formula  space group  case  theory  remark  result
MnPt3  P63/mmc  (0001) surface, 4.5 Å film  GAM  doubtful: it includes the strain energy of another functional's geometry  surface energy 1.30 J/m2
Cu2RhI6  R-3  -  HSE06+D3(BJ)  -  calculated band gap 0.00 eV
SrNi4In2  I4/mcm  (101) slab, film thickness 13.8 Å  HSE06  -  density of states within about 0.2 eV of the Fermi level 0.528 states/eV per atom
Sc3ZnO  Pm-3m  V_Zn^{0} defect, 40-atom host supercell  r²SCAN  -  mean outward shift of the defect site's first shell of neighbours 0.040 Å; largest shift of a host atom 0.040 Å
Pd8CuIn2  C2/m  -  r²SCAN  -  density of states within about 0.4 eV of the Fermi level 0.565 states/eV per atom
Ba4AgGe  C2/c  neutral Ge-on-Ag antisite, 24-atom cell, from the pure elements  r²SCAN  doubtful: it includes the strain energy of another functional's geometry  formation energy -1.31 eV
V6Ga2C  I4/mmm  -  LDA  doubtful: the average over energy may be far from the value at the Fermi level itself, and can even change the other way  density of states within about 0.4 eV of the Fermi level 0.792 states/eV per atom
ZrCrB  P4/nmm  (001) slab, film thickness 20.1 Å  LDA  -  work function 3.83 eV